{"compound": "non-crystalline InGaZnO₄", "system": "In atom (bonded to 5 O; 2.51 Å from the defect) at interstitial H (charge -1; as a hydroxyl; nearest metals In at 2.5 Å, Ga at 2.6 Å, Ga at 2.7 Å, In at 2.8 Å and Ga at 2.9 Å)", "method": "r2SCAN", "remark": "such values missed their lab check, which had only other elements; a learned potential made the glass; metals trap two of the electrons, and in HSE06 such forms are almost never as stable as charge +1", "¹¹⁵In NQCC (C_Q) [MHz]": 305, "EFG asymmetry parameter η": 0.64}